Computed values

Task: estimate the PBEsol on r2SCAN geometries result for vacancy-assisted Ca migration in molybdenum (space group Im-3m) (substitutional on the Mo site, paired with V_Mo) (remark: the same calculation in r2SCAN missed its lab check on differences between solutes).
Answer: diffusion activation energy at the equilibrium vacancy concentration 3.99 eV and Q at fixed vacancy concentration 1.01 eV

Task: estimate the PBEsol on r2SCAN geometries result for vacancy-assisted Os migration in ruthenium monosilicide (space group Pm-3m) (Ru-site species + V_Ru pair, chemical-potential range cut off by elemental precipitation or spontaneous vacancies, stability against other compounds not imposed) (remark: the same calculation in r2SCAN missed its lab check; sensitive to the numerical settings; diffusion in real samples may be far faster).
Answer: activation energy of diffusion with equilibrium vacancies, Ru-rich 6.06 eV and activation energy of diffusion with equilibrium vacancies, Si-rich 5.14 eV